Computed values

M-YNbO<sub>4</sub>, +1.5% [001] uniaxial strain
functional: GGA-PBEsol
static permittivity: 21.2